(11-20) Y2CN2O2 surface in P-3m1, #164, film thickness 5.5 Å by HSE06 => surface energy σ 1.1 J/m2
CuMoO4-III, Zn dopant on a Cu site (Zn_Cu), site fraction 1/4 by HISS (remark: not the ground state) => computed largest energy gap near the Fermi level 3.604 eV, computed energy gap between occupied and unoccupied states 3.604 eV, net magnetic moment of the simulation cell (spin only) 3 μ_B, maximum local spin moment 0.808 μ_B
SrCaY4O8 in F-43m, #216 by LDA (VWN) => CBM effective mass 0.44 mₑ
HfTaSnSe6 in Cm, #8, 2D sheet, 2-layer slab by rVV10 (remark: doubtful) => WF 5.5 eV
Ti2Pt3Zn2 in R-3m, (0001) surface, 13.2 Å film by HSE06 => WF 4.4 eV
Sr2InAs2 in Cmc21, (100) surface, 6.5 Å film by PBEsol => computed band gap 0.0 eV
Mn4CoTe6 in R-3, #148 by PET-OMat-S (machine-learned potential) => second-order elastic constant C44 29.29 GPa, frequency of the highest optical mode at Γ in the computed cell 179.0 cm^-1, mixing energy relative to Co5Te6 and Mn5Te6 in the R-3 structure 19.09 meV per atom, Poisson's ratio νH in the Hill approximation 0.226, longitudinal wave speed cL in a polycrystal 3.061 km s⁻¹, transverse acoustic velocity vT in polycrystalline form 1.821 km s⁻¹
Nb3Ru, film, in (010) orientation,, ~9 Å thick ({110} of the parent cubic lattice) by HSE06 => DOS within ~0.2 eV of EF 0.620 states/eV per atom